At the rVV10 level, monoclinic MnSnS$_{4}$ (P2/m, monoclinic) (+3% shear deformation between [010] and [001]) (remark: without LO-TO splitting) shows a maximum zone-center phonon frequency (no LO-TO splitting) of 320 cm⁻¹.

At the HISS level, cubic Pd$_{2}$AgZn (Fm$\bar{3}$m, cubic) (P = 16 GPa) (remark: without LO-TO splitting) shows a maximum zone-center phonon frequency (no LO-TO splitting) of 236 cm⁻¹.

At the TPSS level, tetragonal InGa$_{2}$P$_{3}$ (I$\bar{4}$m2, tetragonal) (-1.5% isotropic strain within the (001) plane) shows a computed lowest direct band-gap energy E$_{dir}$ of 1.381 eV.

At the r2SCAN+rVV10 level, rhombohedral BaCaCuIn (R3m, rhombohedral) shows an average volume per atom of 34.6 Å³/atom.

At the HSE06 level, B1 Cl2 Cs1 O3 Zn2 (R32) (-1.5% biaxial strain in the (0001) plane) shows an average volume per atom of 23.1 Å³/atom.

At the r2SCAN level, monoclinic CsRb$_{5}$Au$_{2}$Br$_{4}$ (C2/m, monoclinic) (-1% isotropic strain within the (001) plane) shows a computed VBM–CBM gap of 3.54 eV.

According to r2SCAN, monoclinic Cd$_{2}$Hg$_{2}$SSe$_{3}$ (Pm, monoclinic) (remark: doubtful: the gap is so narrow that the bands may be inverted) has a m$_{e}$* of 0.04 m_e.

According to SCAN, hexagonal BaZnOTe (P6$_{3}$mc, hexagonal) has a computed lowest direct band-gap energy E$_{dir}$ of 2.372 eV.